crystal, space group, method, mean atomic volume [Å³ per atom]
Ru3IrO8, Cmmm, GFN1-xTB (tight binding), 11